First-principles data

At the GAM level, the (11-20) surface plane of trigonal BaIrSbO6 in P312 (8.0 Å thin film) (remark: doubtful: it includes the strain energy of another functional's geometry) shows a surface energy of 0.70 J/m².

At the HSE12s level, the (11-20) surface plane of rhombohedral BaMgCu2 in R-3m (6.8 Å thin film) (remark: doubtful: it includes the strain energy of another functional's geometry) shows a surface energy of 0.63 J/m².

At the DFT (r2SCAN) level, the (100) surface plane of monoclinic PdAu4In in C2/m (4.3 Å thin film) shows a surface energy of 1.06 J/m².

At the SevenNet-l3i5 (machine-learned potential) level, the (11-20) surface plane of trigonal RbLiGeF6 in P312 (7.8 Å thin film) shows a surface energy of 0.59 J/m².